## Si(100)-(2×1) surface with one NH$_{2}$ and one H per dimer (all NH$_{2}$ on the same side of the dimer row), etch step (*Si)2(*SiH)Si(NH2) + H2O(g) → (*Si)2(*SiH)Si(OH) + NH3(g) (H2O replacing NH2), 1.18 nm² surface cell
transition-state theory on HSE06-D3(BJ)//r2SCAN+rVV10 with a ωB97M-V cluster correction results
remark: r2SCAN+rVV10 missed its lab check on barriers
log10 of the reaction rate per free site in s⁻¹ from the gas phase at 1 Torr and 25 °C: -6.5
log10 of the reaction rate per free site in s⁻¹ from the gas phase at 1 Torr and 250 °C: -3.2
log10 of the reaction rate per free site in s⁻¹ from the gas phase at 1 Torr and 600 °C: -1.4
log10(k/s⁻¹) for barrier crossing from the adsorbed state at 25 °C: -3.8
log10(k/s⁻¹) for barrier crossing from the adsorbed state at 250 °C: 2.6
log10(k/s⁻¹) for barrier crossing from the adsorbed state at 600 °C: 5.9

## amorphous SiO$_{2}$ surface with a coverage of 4.1 OH/nm², etch step (*O)2SiF2 + HBr(g) → (*O)SiBrF2 + *OH (HBr breaking the Si-O back bond; once the site has reacted with 1 HF), 1.45 nm² slab cell, reaction at the Si with starting bonds of 1.57 and 1.58 Å to F and 1.60 and 1.61 Å to O, of which the 1.61 Å one is cleaved
transition-state theory on r2SCAN+rVV10 results
remark: this method missed its lab check on barriers; one patch of a glass that a learned potential made; one site of one small amorphous model; the surface is metastable, as it has a lower form
log10 of the reaction rate per free site in s⁻¹ from the gas phase at 1 Torr and 25 °C: -13.4
log10 of the reaction rate per free site in s⁻¹ from the gas phase at 1 Torr and 250 °C: -6.8
log10 of the reaction rate per free site in s⁻¹ from the gas phase at 1 Torr and 600 °C: -3.2
log10(k/s⁻¹) for barrier crossing from the adsorbed state at 25 °C: -9.7
log10(k/s⁻¹) for barrier crossing from the adsorbed state at 250 °C: -0.5
log10(k/s⁻¹) for barrier crossing from the adsorbed state at 600 °C: 4.4